Simulation summary

## AlN: AlN with 2 O added and 3 N removed, in charge state +2, structure 2c339f
PBEsol results
energy change from the start: -0.31 eV

## HfO2: monoclinic HfO2 with 1 N and 1 O added, in charge state −1, structure a0283b
PBEsol results
energy change from the start: -2.32 eV

## Si: silicon with 1 F, 3 Si and 1 H added, in charge state +2, structure 43d73c
PBEsol results
energy change from the start: 1.06 eV

## GaN: the GaN(10−10) surface with 1 Mg and 1 O added, structure db3e25
PBEsol results
energy change from the start: -1.36 eV

## SiC: 4H-SiC with 3 C added and 1 Si removed, structure 4739ff
r²SCAN results
energy change from the start: -3.30 eV

## BN: monolayer hexagonal BN with 2 O added, and 1 B and 2 N removed, structure 2f0f25
PBEsol results
energy change from the start: -2.38 eV

## SiO2: α-quartz with 1 C, 2 O and 1 H added, and 1 Si removed, in charge state +1, structure 667674
PBEsol results
energy change from the start: -1.10 eV

## MoSe₂ monolayer with 2 Se removed and 3 H added (configuration 228624)
PBEsol results
energy change from the start: -2.90 eV

## Al2O3: the α-Al2O3(0001) surface with 2 Al and 2 F added, and 1 O removed, structure 03a7c4
PBEsol results
energy change from the start: 0.23 eV

## In2O3: In2O3 with 1 N, 2 O and 1 H added, structure 791ad3
PBEsol results
energy change from the start: -0.38 eV

## ZrO2: monoclinic ZrO2 with 1 Nb added, and 1 O and 1 Zr removed, in charge state +1, structure 3b37d9
r²SCAN results
energy change from the start: -0.65 eV

## MgO: MgO with 1 C, 2 O, 1 Ti and 1 H added, and 1 Mg removed, in charge state +1, structure bfb425
r²SCAN results
energy change from the start: -0.32 eV